{"compound": "Sr3OsO6", "space_group": "P-1", "system": "neutral O vacancy (site 2 of 3), 30-atom cell", "method": "OFR2", "density of states within about 0.4 eV of the Fermi energy [states/eV per atom]": 0.273, "spin polarization near the Fermi level [%]": 86.98, "total magnetization of the cell [μ_B]": 8, "maximum local spin moment [μ_B]": 1.808}